First-principles data

## dhcp gold(0001) surface, d_slab = 4.8 Å
GGA-PBEsol results
work function: 5.5 eV
measured: Au (phase not stated): work function 5.1 eV (clean surface in vacuum)

## ordered Ta0.25Nb0.75Ru, (010)-cut slab, about 12 Å thick, orientation given in the ordered crystal's axes, with titanium in place of the outermost niobium
r²SCAN results
density of states within about 0.2 eV of the Fermi level: 0.976 states/eV per atom

## triclinic BiSbSeTe2 [#1], neutral Te-site vacancy (V_{Te}) (site 3 of 4), pure-element reservoirs, 30-atom supercell
PET-OMat-S (machine-learned potential) results
formation energy: 1.2 eV

## monoclinic Bi3Sb3SeS2Te6 [#8]
r2SCAN+D4 results
remark: doubtful: it includes the strain energy of another functional's geometry
formation energy: -0.3 eV/atom

## monoclinic ordered Ta0.5Nb0.5P [#7]
GGA-PBEsol results
shortest distance between two atoms: 2.511 Å

## trigonal ordered In0.5Ga0.5S [#164], 2D form, 3-layer stack
r2SCAN+D3(BJ) results
calculated band gap: 1.8 eV

## cubic AlB3As4 [#215]
HSE03 results
calculated band gap: 1.3 eV

## Co3Al2Fe [P-3m1]
LDA results
remark: doubtful: it includes the strain energy of another functional's geometry
energy of mixing from CoAl and CoFe in the Pm-3m structure: -0.969 meV/atom